DFT results

Compound	Space group	System	Method	Remark	Result
cubic Y3GaN	Pm-3m	-	SevenNet-0 (machine-learned potential)	-	K_0 85 GPa
Ti2CuAl3	R-3m	+2.25% biaxial strain in the (11-20) plane	r²SCAN	without LO-TO splitting	maximum zone-center phonon frequency (no LO-TO splitting) 520 1/cm
Ca2Sb2O7	C2/m	-	PBEsol	-	harmonic mean of the directional hole effective masses 2.275 m_0; G_VRH 28.87 GPa; polycrystalline Young's modulus (Hill) 77.84 GPa; ν (Hill average) 0.348; polycrystalline longitudinal sound velocity 5.507 km s⁻¹
monoclinic Mg2Zn2HfSnO8	C2/m	-	PBEsol	without LO-TO splitting	maximum zone-center phonon frequency (no LO-TO splitting) 669 1/cm
monoclinic Ag2CO3	-	at 4 GPa	r²SCAN	-	Debye temperature from elastic constants 269.1 K
trigonal NbVW	P-3m1	+5.4% shear strain between [0001] and [1-100]	HISS	doubtful: it relaxed to a cell whose proportions differ from the given one's by over 8%	calculated electronic band gap 0.00 eV
tetragonal MgPt6Si	P4/mmm	-	HSE06	-	mean density of states in a window of roughly ±0.2 eV centred on E_F 0.483 states/eV per atom
rhombohedral SrCaBi2O6	R3	-	PBEsol	-	low-frequency dielectric constant 20.2
orthorhombic GaAl2NAs2	Imm2	-	LDA	-	mean density of states in a window of roughly ±0.4 eV centred on E_F 0.045 states/eV per atom
trigonal KGaPH	P3m1	-	HSE06	-	calculated electronic band gap 2.79 eV
rhombohedral GeSi6C	R3m	-	SevenNet-0 (machine-learned potential)	-	lowest ω_opt(Γ) (< 0 if imaginary) 84.00 1/cm
rhombohedral BSiSbN4	R3	-	PBEsol	-	electron band mass 0.67 m_0